crystal	symmetry	theory	remark	energy of formation [eV/atom]
Sn3Ge3As8	R-3m	DFT-PBEsol	doubtful: it includes the strain energy of another functional's geometry	0.2
GeZr3O8	Pmm2	DFT (LDA)	-	-3.3